Computed values

## RuZrTiN3 (P3m1)
DFT (PBEsol) results
formation enthalpy: -1.1 eV per atom

## rhombohedral Al1 Cu1 O6 Sn2 (R3, No. 146)
DFT (PBEsol) results
formation enthalpy: -1.8 eV per atom

## monoclinic Al5 In1 N6 (Cm, No. 8)
PET-MAD-S 1.6 (machine-learned potential) results
formation enthalpy: -1.3 eV per atom

## Hf1 S3 Se1 Sn1, 2D form
SevenNet-0 (machine-learned potential) results
formation enthalpy: -1.0 eV per atom

## monoclinic Ga6 Nb1 V1 (C2/m, No. 12)
DFT (PBE) results
remark: doubtful: it includes the strain energy of another functional's geometry
formation enthalpy: -0.2 eV per atom

## orthorhombic Ni1 Pd1 Pt1 Ru1 (Pmmm, No. 47)
vdW-DF-cx results
formation enthalpy: 0.1 eV per atom

## orthorhombic Li2 Se2 V1 (I222, No. 23)
DFT (r2SCAN) results
remark: doubtful: it includes the strain energy of another functional's geometry
formation enthalpy: -1.0 eV per atom

## tetragonal Ag1 Ni1 Zr2 (P4/mmm, No. 123)
DFT (PBE) results
formation enthalpy: -0.2 eV per atom